Compound	Case	Theory	Remark	Result
reaction Cu(P(CH3)3)(acac)* → Cu(acac)* + P(CH3)3* on Al-terminated θ-CuAl2(001) precovered with 1.6 acac per nm²	1.83 nm² cell, acac: acetylacetonate	optB88-vdW//rev-vdW-DF2	the same calculation in rev-vdW-DF2 missed its lab check on clean surfaces' barriers; the surface itself rearranges; an adsorbed state may be short-lived; it may split as it lands; the saddle has no imaginary mode on a rigid slab	activation energy from the adsorbed reactant 0.67 eV
Fe_2 cluster on the bare TiSi2(001) surface of the C54 phase	lowest form found, including any reaction with the surface	r²SCAN+rVV10	this method missed its lab check; may include a change of the surface itself; it reacts with the surface, and a lower structure may well be missing; the thin slab distorts; the surface is metastable, as it has a lower form	cluster binding energy per atom vs. separated adatoms on the surface (positive = bound) -0.09 eV; formation energy per atom with respect to bulk metal -0.04 eV; binding energy per atom relative to free atoms (positive = bound) 4.92 eV